Computed values

Task: estimate the HISS result for the (100) surface of Pd2Au2Ag3 in C2/m (8.8 Å film) (remark: doubtful: it includes the strain energy of another functional's geometry).
Answer: specific surface energy 1.24 J/m2

Task: estimate the r2SCAN result for the (001) surface of Sc3BiTe2 in Immm (6.2 Å film).
Answer: specific surface energy 0.74 J/m2